Computed values

compound; space group; functional; theoretical minimum direct band gap [eV]
Cd3F8Sr; Pm-3m; HSE06@PBE; 5.647